First-principles data

With r2SCAN+rVV10, we obtain for ordered Cd0.5Zn0.5Te in I-42d an EFG tensor eigenvalue V_zz for Te of -2.05 ×10²¹ V/m² and a η of the EFG at Te of 0.38.